Cu$_4$KS$_3$ (P4/mmm, tetragonal), C$_\text{S}$ (4-fold site), sublattice concentration 1/12 by LDA (remark: doubtful: it includes the strain energy of another functional's geometry) => substitution energy 4.6 eV
chalcopyrite AlAgS$_2$ (I$\bar{4}$2d, tetragonal), Cu$_\text{Ag}$, sublattice concentration 1/8 by PBEsol => substitution energy -0.1 eV
AlRu$_2$Mo (Fm$\bar{3}$m, cubic), In$_\text{Al}$, sublattice concentration 1/8 by optB88-vdW (remark: doubtful: it includes the strain energy of another functional's geometry) => substitution energy 2.0 eV
ThRh2Si2 (I4/mmm), Bi substituting for Si, 1 in 10 by LDA (remark: doubtful: it includes the strain energy of another functional's geometry) => substitution energy 2.7 eV
CdMgTe$_2$ (P$\bar{4}$m2, tetragonal), Li$_\text{Mg}$, sublattice concentration 1/8 by PBEsol => substitution energy 1.0 eV
Mg$_2$GeSiO$_6$ (R3, rhombohedral), Au$_\text{Mg}$ (site 2 of 2), sublattice concentration 1/8 by PBEsol => substitution energy 8.3 eV
trirutile MgSb$_2$O$_6$, F$_\text{O}$ (site 1 of 2), sublattice concentration 1/24 by SevenNet-0 (machine-learned potential) => substitution energy -0.4 eV
InAl2As3 (P3m1), Pb substituting for Al (site 1 of 2), under -1% of biaxial strain in the (0001) plane ({111} on the underlying cubic axes), 1 in 8 by PBE => substitution energy 1.9 eV
delafossite CoPtO$_2$, Bi$_\text{Co}$, sublattice concentration 1/7 by PBE => substitution energy 3.3 eV
Ge$_3$Si$_3$N$_8$ (P$\bar{6}$, hexagonal), S$_\text{N}$ (next to 3 Si), sublattice concentration 1/16 by LAK (remark: doubtful: it includes the strain energy of another functional's geometry) => substitution energy 5.2 eV
Cd2ZnS3 (P3m1), In substituting for Zn (site 1 of 2), 1 in 6 by PBE => substitution energy 1.0 eV
fluorite-type PtAl2 (Fm-3m), Sn substituting for Al, 1 in 16 by PBE (remark: doubtful: it includes the strain energy of another functional's geometry) => substitution energy 0.9 eV
orthorhombic MgSiN$_2$ (Pna2$_1$, orthorhombic), Cu$_\text{Mg}$, sublattice concentration 1/8 by PET-OMat-S+D3(BJ) (machine-learned potential) => substitution energy 3.7 eV
Mg2CdZnO4 (P4/mmm), Cl substituting for O (next to 2 Cd and 4 Mg), 1 in 16 by LDA (remark: doubtful: it includes the strain energy of another functional's geometry) => substitution energy 4.4 eV
vacancy-ordered double perovskite Cs$_2$TeCl$_6$, Bi$_\text{Te}$, sublattice concentration 1/4 by r2SCAN+D4 => substitution energy -0.6 eV
Mo$_2$S$_3$Se (R3m, rhombohedral), Fe$_\text{Mo}$ (next to 6 S), sublattice concentration 1/8 by LDA (remark: doubtful: it includes the strain energy of another functional's geometry) => substitution energy 2.9 eV
SnLa$_2$S$_5$ (Pbam, orthorhombic), Bi$_\text{Sn}$, sublattice concentration 1/4 by PET-OMAD-S (machine-learned potential) => substitution energy 0.7 eV
Al$_4$TaTi (Amm2, orthorhombic), Ge$_\text{Al}$ (site 3 of 4), sublattice concentration 1/24 by RPBE (remark: doubtful: it includes the strain energy of another functional's geometry) => substitution energy 0.6 eV
full-Heusler AlRu$_2$Ti, Pt$_\text{Ru}$, sublattice concentration 1/16 by r2SCAN (remark: doubtful: it includes the strain energy of another functional's geometry) => substitution energy -1.6 eV
C15 Al$_2$Y, Ge$_\text{Al}$, sublattice concentration 1/16 by LDA => substitution energy -0.2 eV
In2AsSb (P4mm), Se substituting for As (site 1 of 4), 1 in 8 by PET-MAD-S 1.6 (machine-learned potential) => substitution energy -0.4 eV
RuPtAl2 (Fm-3m), Cu substituting for Pt, 1 in 8 by PBEsol => substitution energy 2.0 eV
ZnCd$_5$S$_5$Se (P2, monoclinic), As$_\text{S}$ (site 2 of 3), sublattice concentration 1/10 by PBE+D3(BJ) (remark: doubtful: it includes the strain energy of another functional's geometry) => substitution energy 2.3 eV
ScGaN2 (R-3m), Al substituting for Ga, under +1% of biaxial strain in the (0001) plane ({111} on the underlying cubic axes), 1 in 7 by WC (remark: doubtful: it includes the strain energy of another functional's geometry) => substitution energy -2.1 eV